Computed values

| Crystal | Symmetry | Method | E_form [eV/atom] | experimental value |
|---|---|---|---|---|
| chalcopyrite SnMgP2 | - | r²SCANh | -0.42 | - |
| PS | P2_1/c, no. 14 | r²SCAN+rVV10 | -0.18 | P4S4 (phase not stated): formation enthalpy -170.5 kJ/mol, or -0.2209 eV/atom (298 K) |
| Ca3Rb2Si4Te4O24 | R-3, no. 148 | r²SCAN+rVV10 | -2.13 | - |
| Be4Ga3Ge2As3Te4 | P2221 | r²SCAN+rVV10 | -0.35 | - |
| Zr7C3S6 | P-31m, no. 162 | r2SCAN | -1.60 | - |
| Sn4Cu5Ni2Sb4 | P-3m1, no. 164 | r2SCAN | -0.03 | - |
| Bi26InMg32 | P-31m, no. 162 | r²SCAN+rVV10 | -0.25 | - |
| V3(BO3)2 | P-31c | HSE06 | -2.52 | - |
| BiVWO7 | P-1 | r²SCAN+rVV10 | -2.19 | - |
| K3Nb4W18Bi4 | P4/mmm | r²SCAN+rVV10 | 0.01 | - |
| Ni2TbSi2 | P4/nmm, no. 129 | r2SCAN | -0.88 | - |
| B5AsP4 | I-4, no. 82 | r²SCAN+rVV10 | -0.42 | - |
| Cu4As7TeO24 | C2, no. 5 | r2SCAN | -1.12 | - |
| Hf2Nb3Si4 | Pnma | r2SCAN | -0.85 | - |
| Ta3CdCaTl3O14 | R-3m, no. 166 | r²SCAN+rVV10 | -2.26 | - |
| PtLaSi | I4_1md, no. 109 | r2SCAN | -1.25 | - |